compound; case; theory; remark; result
an isolated pair of neutral F and Au atoms; lowest electronic state found, relative to the separate atoms; scalar-relativistic Hartree-Fock; not checked against measurements; "V(r = 0.25 Å) 6851.2 eV; V(r = 0.3 Å) 4400.7 eV; V(r = 0.35 Å) 2946.3 eV; V(r = 0.4 Å) 2053.9 eV; V(r = 0.45 Å) 1473.5 eV; V(r = 0.5 Å) 1073.5 eV"
C + Ti system (two neutral atoms in free space); lowest electronic state found, relative to the separate atoms; scalar-relativistic LDA; not checked against measurements; "V(r = 0.1 Å) 9684.1 eV; V(r = 0.125 Å) 6794.5 eV; V(r = 0.15 Å) 5005.9 eV; V(r = 0.2 Å) 2944.2 eV; V(r = 0.25 Å) 1843.0 eV; V(r = 0.3 Å) 1213.0 eV"
Y + Re system (two neutral atoms in free space); lowest electronic state found, relative to the separate atoms; scalar-relativistic PBE0; not checked against measurements; "V(r = 0.35 Å) 9865.0 eV; V(r = 0.4 Å) 6778.3 eV; V(r = 0.45 Å) 4764.3 eV; V(r = 0.5 Å) 3369.5 eV; V(r = 0.6 Å) 1774.6 eV; V(r = 0.7 Å) 1013.2 eV"
Ga + Ta system (two neutral atoms in free space); lowest electronic state found, relative to the separate atoms; scalar-relativistic Hartree-Fock; not checked against measurements; "V(r = 0.8 Å) 450.0 eV; V(r = 0.9 Å) 273.1 eV"
Fe + Kr system (two neutral atoms in free space); lowest electronic state found, relative to the separate atoms; scalar-relativistic PBE0; not checked against measurements; "V(r = 1.2 Å) 47.46 eV; V(r = 1.3 Å) 31.32 eV; V(r = 1.4 Å) 20.88 eV; V(r = 1.5 Å) 14.05 eV; V(r = 1.6 Å) 9.597 eV; V(r = 1.8 Å) 4.505 eV"
Ti + Se system (two neutral atoms in free space); lowest electronic state found, relative to the separate atoms; scalar-relativistic CCSD(T); not checked against measurements; "V(r = 0.6 Å) 714.3 eV; V(r = 0.7 Å) 435.7 eV; V(r = 0.8 Å) 277.9 eV; V(r = 0.9 Å) 178.7 eV; V(r = 1 Å) 114.5 eV; V(r = 1.2 Å) 47.17 eV"
H + Cs system (two neutral atoms in free space); lowest electronic state found, relative to the separate atoms; scalar-relativistic PBE0; not checked against measurements; V(r = 2 Å) -1.255 eV
H + Co system (two neutral atoms in free space); lowest electronic state found, relative to the separate atoms; scalar-relativistic Hartree-Fock; not checked against measurements; V(r = 1.2 Å) 1.175 eV
Ge + Rb system (two neutral atoms in free space); lowest electronic state found, relative to the separate atoms; scalar-relativistic ωB97M-V; not checked against measurements; "V(r = 0.7 Å) 595.8 eV; V(r = 0.8 Å) 352.6 eV; V(r = 0.9 Å) 221.9 eV; V(r = 1 Å) 145.7 eV; V(r = 1.1 Å) 98.00 eV; V(r = 1.2 Å) 66.58 eV"
Y + Pt system (two neutral atoms in free space); lowest electronic state found, relative to the separate atoms; scalar-relativistic CCSD(T); "not checked against measurements; lacks spin-orbit coupling, which matters here"; "V(r = 1.1 Å) 146.4 eV; V(r = 1.2 Å) 90.12 eV; V(r = 1.3 Å) 55.00 eV; V(r = 1.4 Å) 32.63 eV; V(r = 1.5 Å) 18.36 eV; V(r = 1.6 Å) 9.262 eV"
Se + Ru system (two neutral atoms in free space); lowest electronic state found, relative to the separate atoms; scalar-relativistic CCSD(T); not checked against measurements; "V(r = 0.45 Å) 3148.8 eV; V(r = 0.5 Å) 2244.7 eV; V(r = 0.6 Å) 1197.9 eV; V(r = 0.7 Å) 698.0 eV; V(r = 0.8 Å) 430.7 eV; V(r = 0.9 Å) 271.7 eV"
Cu + As system (two neutral atoms in free space); lowest electronic state found, relative to the separate atoms; scalar-relativistic PBE0; not checked against measurements; "V(r = 1.2 Å) 36.38 eV; V(r = 1.3 Å) 22.05 eV; V(r = 1.4 Å) 13.02 eV; V(r = 1.5 Å) 7.252 eV; V(r = 1.6 Å) 3.548 eV; V(r = 1.8 Å) -0.294 eV"